Calculated properties

| Formula | Space group | System | Method | Remark | Result |
|---|---|---|---|---|---|
| MoNbTaS6 | #8 | - | LDA | doubtful | density of states within about 0.2 eV of the Fermi level 0.325 states/eV per atom |
| Cu4AgIr3 | #8 | - | SOGGA | - | density of states within about 0.2 eV of the Fermi level 1.074 states/eV per atom |
| As2SSe2 | R-3m | at 4 GPa | LDA | - | volume 19.6 Å³/atom |
| Hf4O4TeS3 | #38 | - | SevenNet-0+D3(BJ) (machine-learned potential) | - | shear modulus (Hill average) 37.40 GPa; Young's modulus (Hill average) 93.56 GPa; highest zone-centre vibration of the computed cell 691.2 cm⁻¹; energy relative to the I4mm order with 57% unlike pairs -3.706 meV/atom; Poisson's ratio (Hill average) 0.251 |
| SnMg2Se4 | #227 | (001) biaxial strain, ε = +1.6% | LDA | - | energy relative to the unstrained cell 2.167 meV/atom; mean in-plane stress, positive in tension 0.942 GPa |
| Cd4HgZnTe6 | P3m1 | +3% uniaxial strain along [0001], other dimensions held | PET-OMat-S (machine-learned potential) | - | energy relative to the unstrained cell 6.321 meV/atom; uniaxial stress, positive in tension 1.871 GPa |
| La4AsPTe2 | Pmm2 | -2% biaxial strain in the (001) plane | PBEsol | - | density of states within about 0.2 eV of the Fermi level 0.342 states/eV per atom; energy relative to the unstrained cell 9.449 meV/atom; mean in-plane stress, positive in tension -2.628 GPa |
| In3AsS3 | #8 | - | r2SCAN | - | mean electron effective mass 0.14 m_e |
| CdCu2GeS4 | #1 | - | r2SCAN | - | hole mass (harmonic mean over directions) 0.392 m_e; energy relative to the I-42m order 19.37 meV/atom |
| Sn3Cd3S4Se2 | #12 | - | mBEEF | - | hole mass (harmonic mean over directions) 0.440 m_e |
| MoNb2TaS8 | #187 | - | HSE06+D3(BJ) | doubtful: it includes the strain energy of another functional's geometry | formation energy -1.17 eV/atom |
| CuAg2Co3 | #12 | - | r2SCAN | - | mean distance from the Ag site to its 12 nearest neighbours 2.708 Å |